Calculated properties

| formula | symmetry | system | method | remark | result |
|---|---|---|---|---|---|
| La5Ga2Sn | I4/mcm | neutral H interstitial, 32-atom cell | r2SCAN+SOC | - | density of electronic states g(E) within roughly 0.4 eV on either side of the Fermi level 0.926 states/eV per atom |
| PdP$_3$ | Im$\bar{3}$ | S incorporated on the P sublattice (S$_\text{P}$), 1 out of 24 | PBEsol | - | density of electronic states g(E) within roughly 0.4 eV on either side of the Fermi level 0.370 states/eV per atom |
| monoclinic SrTiP2O8 | C2/c, No. 15 | As at the P position (As_P), 1 in 8 | HSE06 | doubtful: two programs disagree under PBEsol | substitution energy 4.19 eV |
| B2 W$_{0.5}$Mo$_{0.5}$ | Pm$\bar{3}$m | neutral Mo vacancy (V$_\text{Mo}$), 32-site supercell, μ_Mo at the Mo-rich limit | HSE06 | doubtful: it includes the strain energy of another functional's geometry | formation energy E$_f$ 4.12 eV |
| In$_3$Bi$_3$Se$_8$ | R$\bar{3}$m | Te incorporated on the Bi sublattice (Te$_\text{Bi}$), 1 out of 6 | r2SCAN | - | density of electronic states g(E) within roughly 0.4 eV on either side of the Fermi level 0.233 states/eV per atom |
| TiCo$_8$ (110) surface | I4/mmm | 10.5 Å thick film | r2SCAN | doubtful | computed energy band gap 0.00 eV |
| MgRhSb | F-43m | Sn substituting for Mg, 1 in 8 | r2SCAN+D3(BJ) | - | substitution energy 0.32 eV |
| Pt$_7$Cu | Fm$\bar{3}$m | Al incorporated on the Pt sublattice (Al$_\text{Pt}$) (next to 12 Pt), 1 out of 28 | HSE06 | - | density of electronic states g(E) within roughly 0.4 eV on either side of the Fermi level 0.733 states/eV per atom |
| AgSn$_2$Bi | P2$_1$/m | In incorporated on the Sn sublattice (In$_\text{Sn}$), 1 out of 12 | PET-OMat-S (machine-learned potential) | - | substitution energy -0.04 eV |
| FeCo$_7$ | P$\bar{6}$m2 | - | PET-OMat-S (machine-learned potential) | - | polycrystalline shear modulus in the Voigt-Reuss-Hill approximation 83.85 GPa; modulus of elasticity (Hill average) 206.4 GPa; C$_{11}$ 265.6 GPa; C$_{12}$ 102.0 GPa; C$_{13}$ 42.62 GPa; C$_{33}$ 252.3 GPa |
| Au8Sn2SiGeSb4 | C2/m | - | optB88-vdW | - | density of electronic states g(E) within roughly 0.4 eV on either side of the Fermi level 0.411 states/eV per atom |
| Ga2BN3 | Amm2 | - | r2SCAN+rVV10 | - | density 4.615 g cm⁻³; average distance from each atom to its closest neighbor 1.582 Å; unit cell dimension a 6.087 Å; cell parameter along the b axis 8.884 Å; cell parameter along the c axis 5.117 Å; average distance between B and its 3 nearest neighbours 1.459 Å |
| NbIr | - | (101) film, about 9 Å thick, with V for the outermost Nb | r2SCAN | - | magnetic moment 0.39 μB per atom |
| Sr$_2$Zn$_4$InAl$_3$ | P$\bar{4}$m2 | neutral Zn vacancy (V$_\text{Zn}$) (site 2 of 3), supercell of 30 atoms | HISS | - | density of electronic states g(E) within roughly 0.4 eV on either side of the Fermi level 0.335 states/eV per atom |
| Al8PAs5Sb2 | Cm | Zn substituting for Al (site 3 of 8), 1 in 24 | rSCAN | doubtful: it includes the strain energy of another functional's geometry | substitution energy 1.10 eV |
| RbAgS3 | C2/c | - | PET-OMat-S+D3(BJ) (machine-learned potential) | - | polycrystalline shear modulus in the Voigt-Reuss-Hill approximation 7.02 GPa; modulus of elasticity (Hill average) 18.87 GPa; ω$_{max}$(Γ) of the simulation cell 410.5 1/cm; Poisson's ratio (Hill) 0.343; speed of sound (longitudinal, polycrystalline) 2.800 km/s; transverse wave speed c$_T$ in a polycrystalline solid 1.368 km/s |
| Ag$_2$Au$_6$Sn | Immm | - | HSE06 | - | density of electronic states g(E) within roughly 0.4 eV on either side of the Fermi level 0.232 states/eV per atom; mixing enthalpy with respect to I4/mmm Ag$_8$Sn and I4/mmm Au$_8$Sn -36.91 meV atom⁻¹ |
| LaNiAgSi2 | P4/nmm | - | r2SCAN | - | formation energy -0.65 eV/atom |
| Ta2MoN3 | P-6m2 | - | PET-OMat-S (machine-learned potential) | - | bulk elastic modulus 348 GPa |
| Nb$_6$Mo$_5$Cu | Immm | - | PET-OMat-S (machine-learned potential) | - | V/N 16.7 Å3/atom |
| In$_5$AlP$_4$Sb$_2$ | P1 | - | PBE0 | - | computed largest gap near E$_F$ 1.141 eV; computed energy gap between occupied and unoccupied states 1.141 eV |
| Ti$_2$GaC MAX phase | - | Co incorporated on the Ga sublattice (Co$_\text{Ga}$), 1 out of 8 | PBEsol+DMFT | - | maximum long-time d-shell magnetic moment in the paramagnetic phase 0.696 Bohr magnetons; maximum equal-time d-shell moment 1.584 Bohr magnetons |
| Cs$_2$MoOBr$_5$ | I4mm | S incorporated on the O sublattice (S$_\text{O}$), 1 out of 4 | HSE06 | - | substitution energy 2.32 eV |
| CoCuSn$_6$ (10$\bar{1}$0) surface | R$\bar{3}$ | 8.8 Å thick film | PET-OMat-S (machine-learned potential) | - | surface energy 0.51 J/m2 |
| Fe5PtPd4 | P4/mmm | - | r2SCAN | - | density of electronic states g(E) within roughly 0.2 eV on either side of the Fermi level 0.618 states/eV per atom; near-E$_F$ spin polarization -59.55 %; largest atomic spin magnetic moment 3.279 Bohr magnetons |
| NbGa (001) surface | I4$_1$/amd | 19.7 Å thick film | PBEsol | - | surface energy 2.44 J/m2 |
| Hf$_4$Ni$_3$Au | Pm | - | r2SCAN | - | unit cell dimension a 5.359 Å; cell parameter along the b axis 4.108 Å; cell parameter along the c axis 6.634 Å; density 13.24 g cm⁻³; average distance from each atom to its closest neighbor 2.657 Å; average distance between Au and its 9 nearest neighbours 2.770 Å |
| Zn$_4$Al | C2/m | - | HSE06 | - | computed energy band gap 0.00 eV |
| Ba$_5$V$_5$O$_{14}$ | P$\bar{3}$m1 | Y incorporated on the Ba sublattice (Y$_\text{Ba}$) (9-fold site), 1 out of 5 | BLYP | doubtful: it includes the strain energy of another functional's geometry | substitution energy 0.80 eV |
| Hf$_4$FeGa (110) surface | P4/mcc | 9.0 Å thick film | r2SCAN | - | average distance from each atom to its closest neighbor 2.621 Å; distance between the top and bottom atomic planes of the slab 8.236 Å; minimum interatomic distance 2.396 Å |
| ordered Mg$_{0.875}$Zn$_{0.125}$O | P4/mmm | Ca incorporated on the Mg sublattice (Ca$_\text{Mg}$) (site 4 of 4), 1 out of 28 | HSE06 | - | unit cell dimension a 4.237 Å; cell parameter along the c axis 8.460 Å; avg. dopant–NN distance (6 neighbors) 2.219 Å; relative change in volume per atom 1.660 % |
| wurtzite-derived beta-CuGaO$_2$ | - | S incorporated on the O sublattice (S$_\text{O}$) (site 2 of 2), 1 out of 16 | SCAN+rVV10 | doubtful: it includes the strain energy of another functional's geometry | substitution energy 1.78 eV |